First-principles data

4-layer stack of H-MoTe2 in AbA BcB CbC BcB stacking, atomic planes listed from the bottom, A/B/C for anions and a/b/c for cations by HSE06 on r²SCAN+rVV10 geometries (remark: not checked against measurements) => absolute Γ-point VBM position (referenced to the vacuum above) -5.143 eV, layer 1 character of the valence-band maximum (bottom layer = 1) 5 %, layer 2 character of the valence-band maximum (bottom layer = 1) 35 %, layer 3 character of the valence-band maximum (bottom layer = 1) 47 %, layer 4 character of the valence-band maximum (bottom layer = 1) 12 %, conduction band edge at a fraction 0.60 of the path from Γ to K with respect to the vacuum level above the slab -3.822 eV
a parallel bilayer of BN in Ab Bc stacking, under a vertical pressure of 4 GPa, sites lettered from the bottom, anions in capitals by HSE06 on r²SCAN+rVV10 geometries (remark: not checked against measurements) => VBM at K relative to the vacuum level above -6.457 eV, layer 1 character of the valence-band maximum (bottom layer = 1) 100 %, layer 2 character of the valence-band maximum (bottom layer = 1) 0.00 %, E_CBM(M) − E_vac (top side) -0.732 eV, projected weight of the lowest-energy conduction band state on layer 1 from the bottom 35 %, projected weight of the lowest-energy conduction band state on layer 2 from the bottom 65 %
single-layer BN stacked on polar single-layer Al2Se3 with the α-In2Se3 structure, √7×√7 on √3×√3 cells, rotated by 11°, the polar layer strained to fit, the polar layer's dipole away from BN, which lies on its sixfold side by r²SCAN+rVV10 (remark: not checked against measurements) => valence band maximum relative to the vacuum above (at K in the supercell's folded zone) -6.070 eV, layer 1 character of the valence-band maximum (bottom layer = 1) 1 %, layer 2 character of the valence-band maximum (bottom layer = 1) 99 %, conduction band minimum relative to the vacuum above (at M in the supercell's folded zone) -4.764 eV, projected weight of the lowest-energy conduction band state on layer 1 from the bottom 100 %, projected weight of the lowest-energy conduction band state on layer 2 from the bottom 0.00 %
monolayer MoSe2 on a polar monolayer of α-In2Se3-type In2S3, 2×2 on √3×√3 cells, rotated by 30°, the polar layer strained to fit, the polar layer's dipole away from MoSe2, which lies on its sixfold side by r²SCAN+rVV10 (remark: not checked against measurements; rough, as the gap is nearly or fully closed) => valence band maximum relative to the vacuum above (at K in the supercell's folded zone) -5.583 eV, layer 1 character of the valence-band maximum (bottom layer = 1) 0.00 %, layer 2 character of the valence-band maximum (bottom layer = 1) 100 %, E_CBM at the supercell Γ point with the upper vacuum level set to zero -5.440 eV, projected weight of the lowest-energy conduction band state on layer 1 from the bottom 79 %, projected weight of the lowest-energy conduction band state on layer 2 from the bottom 21 %
single-layer MoSe2 stacked on polar single-layer Ga2Se3 with the α-In2Se3 structure, MoSe2 (2×2) rotated 30° on the four-coordinate face of the polar monolayer (√3×√3), the latter strained to match and polarized toward the interface by optB86b-vdW (remark: not checked against measurements) => vacuum-aligned VBM (upper-side vacuum) -5.090 eV, energy of the conduction band bottom with the top-side vacuum level set to zero -4.024 eV
R-stacked bilayer of trigonal prismatic MoS2 with the top-layer anions directly above the bottom-layer metal atoms, biaxially strained by -4%, stacking written from the bottom layer up, anion sites capitalized by optB86b-vdW (remark: not checked against measurements) => vacuum-aligned VBM (upper-side vacuum) -5.940 eV, energy of the conduction band bottom with the top-side vacuum level set to zero -4.493 eV
stack of α-In2Se3-type In2S3 (fourfold side up), α-In2Se3-type In2S3 (fourfold side down) and α-In2Se3-type In2S3 (fourfold side up) (bottom to top) in AcBbA BcCaB CbAaC stacking, atomic planes listed from the bottom, A/B/C for anions and a/b/c for cations by rev-vdW-DF2 with spin-orbit coupling (remark: not checked against measurements) => E_VBM − E_vac (top-side vacuum, k at 0.41 of Γ→K) -5.629 eV, layer 1 character of the valence-band maximum (bottom layer = 1) 0.00 %, layer 2 character of the valence-band maximum (bottom layer = 1) 50 %, layer 3 character of the valence-band maximum (bottom layer = 1) 49 %, vacuum-aligned CBM at the Gamma point (top-side vacuum reference) -4.868 eV, projected weight of the lowest-energy conduction band state on layer 1 from the bottom 37 %
1L-MoSe2 on polar 1L-CuBiP2Se6, 2×2 on 1×1 supercell, polar layer strained to match, polarization pointing away from MoSe2, which sits on the Cu-free side by r²SCAN+rVV10 (remark: not checked against measurements) => valence band maximum relative to the vacuum above (at K in the supercell's folded zone) -5.579 eV, layer 1 character of the valence-band maximum (bottom layer = 1) 0.00 %, layer 2 character of the valence-band maximum (bottom layer = 1) 100 %, E_CBM at the supercell Γ point with the upper vacuum level set to zero -4.383 eV, projected weight of the lowest-energy conduction band state on layer 1 from the bottom 98 %, projected weight of the lowest-energy conduction band state on layer 2 from the bottom 2 %
single-layer HfSe2 stacked on polar single-layer Ga2Se3 with the α-In2Se3 structure, (1×1)/(1×1) heterostructure, polar layer lattice-matched by strain and polarized away from the HfSe2 on its six-coordinate side by rev-vdW-DF2 (remark: not checked against measurements) => vacuum-aligned VBM (upper-side vacuum) -5.681 eV, energy of the conduction band bottom with the top-side vacuum level set to zero -5.239 eV
5-layer WS2 with AbA CaC AbA CaC AbA stacking, atomic planes listed from the bottom, A/B/C for anions and a/b/c for cations by optB86b-vdW (remark: not checked against measurements) => vacuum-aligned VBM (upper-side vacuum) -5.354 eV, energy of the conduction band bottom with the top-side vacuum level set to zero -4.239 eV
bilayer HfS2 (parallel, AbC BcA stacking), atomic planes listed from the bottom, A/B/C for anions and a/b/c for cations by HSE06 on r²SCAN+rVV10 geometries (remark: not checked against measurements) => absolute Γ-point VBM position (referenced to the vacuum above) -6.990 eV, layer 1 character of the valence-band maximum (bottom layer = 1) 50 %, layer 2 character of the valence-band maximum (bottom layer = 1) 50 %, E_CBM(M) − E_vac (top side) -5.042 eV, projected weight of the lowest-energy conduction band state on layer 1 from the bottom 50 %, projected weight of the lowest-energy conduction band state on layer 2 from the bottom 50 %
vdW heterojunction of 1L PtSe2 on 1L ZrS2 with antiparallel AbC-BaC stacking order, stacking written from the bottom layer up, anion sites capitalized, lattice mismatch fully accommodated by strain by HSE06 on r²SCAN+rVV10 geometries (remark: not checked against measurements) => absolute Γ-point VBM position (referenced to the vacuum above) -6.087 eV, layer 1 character of the valence-band maximum (bottom layer = 1) 0.00 %, layer 2 character of the valence-band maximum (bottom layer = 1) 100 %, E_CBM(M) − E_vac (top side) -5.198 eV, projected weight of the lowest-energy conduction band state on layer 1 from the bottom 99 %, projected weight of the lowest-energy conduction band state on layer 2 from the bottom 1 %
monolayer SnSe (SnS type), biaxial strain of -4%, optimized from a polar starting geometry by r²SCAN (remark: not checked against measurements) => vacuum-aligned VBM (upper-side vacuum) -4.397 eV, energy of the conduction band bottom with the top-side vacuum level set to zero -3.272 eV
bilayer of PtSSe (S-Pt-Se from the bottom) on H-MoTe2 in AbA CbA stacking, stacking written from the bottom layer up, anion sites capitalized, lattice mismatch fully accommodated by strain by HSE06 on r²SCAN+rVV10 geometries (remark: not checked against measurements) => VBM at K relative to the vacuum level above -4.777 eV, layer 1 character of the valence-band maximum (bottom layer = 1) 98 %, layer 2 character of the valence-band maximum (bottom layer = 1) 2 %, conduction band edge at a fraction 0.77 of the path from Γ to K with respect to the vacuum level above the slab -3.882 eV, projected weight of the lowest-energy conduction band state on layer 1 from the bottom 8 %, projected weight of the lowest-energy conduction band state on layer 2 from the bottom 92 %
an antiparallel bilayer of WSi2N4 on MoSi2N4 in AbBcBbA BaAcAaB stacking, sites lettered from the bottom, anions in capitals, strained to a common lattice by rev-vdW-DF2 (remark: not checked against measurements) => vacuum-aligned VBM (upper-side vacuum) -5.354 eV, energy of the conduction band bottom with the top-side vacuum level set to zero -3.842 eV
monolayer NbOCl2 (NbOI2 type), biaxial strain of +4%, optimized from a polar starting geometry by PBEsol with spin-orbit coupling (remark: not checked against measurements) => valence band maximum relative to the vacuum above (at X) -5.798 eV, conduction band minimum at Y relative to the top vacuum level -4.784 eV